First-principles data

Within HSE, an interstitial O atom close to the interface between SiO2 and 4H-SiC(11-20) (1.4 Å into the 4H-SiC from interface 1, bonded to 2 Si at charge +2, bonded to 3 Si at charge -2) (remark: one site in one model; one charge is only metastable; includes a wider rearrangement of the stack; the defect moves or rebonds away from this site; this method missed its lab check; includes rebonding) is found to have a vertical level above valence band of 4H-SiC (charge -2 to -1) of 2.09 eV, a relaxation energy after the vertical transition (charge -2 to -1) of 1.16 eV and a mass-weighted displacement ΔQ between the charge states (-1/-2) of 6.2 amu^½ Å.